Crystal	Case	Theory	Remark	Result
Σ13 (31-40)[0001] symmetric tilt grain boundary in hcp Ti	-	r²SCAN	r2SCAN puts another bulk phase lower; a lower structure may exist; the boundary is a wide layer; the boundary was relaxed in a higher electronic state	r_void,max (void center to nearest nucleus) 2.04 Å
(111)[1-10] symmetric tilt boundary of C11b-WSi2	-	r²SCAN	-	r_void,max (void center to nearest nucleus) 2.23 Å
the Σ3 (33-1)/(1 1 13)[1-10] asymmetric tilt grain boundary in fcc Cu	-	r²SCAN	-	r_void,max (void center to nearest nucleus) 1.92 Å
Σ17 (223) symmetric grain boundary with tilt axis [1-10] in fcc-Au	-	r²SCAN	-	r_void,max (void center to nearest nucleus) 2.23 Å
non-symmetric 107° GB on (3 1 -7)_1/(-1 -5 7)_2 in TiSi2 (Strukturbericht C54)	axis convention a < b < c	r²SCAN	-	circumradius of the largest empty Delaunay sphere through the nuclei 2.22 Å
asymmetrical tilt boundary (0 1 -1)/(-5 8 -3) in face-centered cubic rhodium, tilt axis [111], misorientation 38.2°	-	r²SCAN	-	circumradius of the largest empty Delaunay sphere through the nuclei 2.15 Å
Σ3 (55-1)/(117)[1-10] asymmetric tilt grain boundary in fluorite CoSi2	-	r²SCAN	may include another fault beside the boundary; a lower structure may exist; may depend on the cell's size	r_void,max (void center to nearest nucleus) 2.32 Å
[1-10] symmetric tilt grain boundary Σ19(116) in bcc iron	-	r²SCAN	r2SCAN probably overstates its magnetism	r_void,max (void center to nearest nucleus) 1.90 Å